Computed values

Calculations on a 2D slab of BiSb3Te3Se3 with PBEsol yield a calculated energy gap of 0.3 eV.